Computed values

[r2SCAN+rVV10] MgZrN2 (space group I41/amd): shear modulus μ = 145 GPa, tensile modulus = 352 GPa
[DFT-r2SCAN] Y2Be2GeO7 (space group P-421m): shear modulus μ = 88 GPa, tensile modulus = 225 GPa
[DFT-r2SCAN] TbMn4Si2 (space group P42/mnm): shear modulus μ = 66 GPa, tensile modulus = 156 GPa
[DFT-r2SCAN] ZrTa2C3 (space group Immm): shear modulus μ = 215 GPa, tensile modulus = 522 GPa
[r2SCAN+rVV10] HgIn4Te3 (space group P2/c): shear modulus μ = 12 GPa, tensile modulus = 34 GPa
[DFT-r2SCAN] Ni2AlP (space group P21/c): shear modulus μ = 76 GPa, tensile modulus = 198 GPa
[DFT-r2SCAN] MgTa2N3 (space group P63/mcm): shear modulus μ = 220.3 GPa, tensile modulus = 529 GPa
[DFT-r2SCAN] Cu2FeGeSe4 (space group Pmn21): shear modulus μ = 27 GPa, tensile modulus = 71 GPa
[r2SCAN+rVV10] Ga4GeTe3 (space group Pm-3m): shear modulus μ = 28 GPa, tensile modulus = 71 GPa
[r2SCAN+U] Ba2V2Te2O11 (space group P21/m): shear modulus μ = 23 GPa, tensile modulus = 60 GPa
[DFT-r2SCAN] NaAg8Al4 (space group I4/mmm): shear modulus μ = 34 GPa, tensile modulus = 90 GPa
[r2SCAN+U] olivine-type CaCoGeO4: shear modulus μ = 48 GPa, tensile modulus = 125 GPa
[DFT-r2SCAN] LaCF (space group C2/m): shear modulus μ = 41 GPa, tensile modulus = 108 GPa
[DFT-r2SCAN] Co5Ga (space group C2/m): shear modulus μ = 77 GPa, tensile modulus = 202 GPa
[DFT-r2SCAN] KNb4O4F2 (space group P4/mmm): shear modulus μ = 83 GPa, tensile modulus = 210 GPa
[DFT-r2SCAN] scandium pyrogermanate (Sc2Ge2O7) (space group P-1): shear modulus μ = 42 GPa, tensile modulus = 106 GPa
[DFT-r2SCAN] CaMgGeO4 olivine: shear modulus μ = 55 GPa, tensile modulus = 139 GPa
[DFT-r2SCAN] TmTa2N4 (space group Cmcm): shear modulus μ = 168.2 GPa, tensile modulus = 419 GPa
[r2SCAN+rVV10] CuZnAuSiTe4 (space group I-4): shear modulus μ = 23 GPa, tensile modulus = 61 GPa
[DFT-r2SCAN] Y4IrAg (space group F-43m): shear modulus μ = 25 GPa, tensile modulus = 66 GPa
[DFT-r2SCAN] Mg3TeSe2 (space group Cmc21): shear modulus μ = 16 GPa, tensile modulus = 43 GPa
[r2SCAN+rVV10] Cr2SiO4 (space group Fddd): shear modulus μ = 71 GPa, tensile modulus = 180 GPa
[DFT-r2SCAN] alpha-calcium pentafluoroaluminate (space group C2/c): shear modulus μ = 40 GPa, tensile modulus = 105 GPa
[DFT-r2SCAN] copper metavanadate (CuV2O6) (space group P-1): shear modulus μ = 30 GPa, tensile modulus = 73 GPa
[r2SCAN+rVV10] Mg4In2N (space group I41/amd): shear modulus μ = 51 GPa, tensile modulus = 122 GPa
[DFT-r2SCAN] MnIrBr6 (space group R-3): shear modulus μ = 19 GPa, tensile modulus = 48 GPa
[DFT-r2SCAN] LaTaSi3 (space group P63/mmc): shear modulus μ = 83 GPa, tensile modulus = 204 GPa
[DFT-r2SCAN] Zr4NiZn (space group I422): shear modulus μ = 16 GPa, tensile modulus = 45 GPa
[DFT-r2SCAN] ZrCuGe (space group Pnma): shear modulus μ = 79 GPa, tensile modulus = 200 GPa
[DFT-r2SCAN] TiGe (space group Pnma): shear modulus μ = 78 GPa, tensile modulus = 198 GPa
[r2SCAN+rVV10] MgGaH5 (space group Pnma): shear modulus μ = 15 GPa, tensile modulus = 35 GPa
[DFT-r2SCAN] thallium bismuth sulfide (TlBiS2) (space group R-3m): shear modulus μ = 24 GPa, tensile modulus = 61 GPa